With PBEsol+D3(BJ), we obtain for rubidium azide (RbN3) (R-3m, no. 166) a calculated lowest direct band-gap energy E_dir of 4.421 eV.
Calculations on PdS2Cl6 (P-1) (at 4 GPa) with HSE12 yield a calculated lowest direct band-gap energy E_dir of 3.179 eV.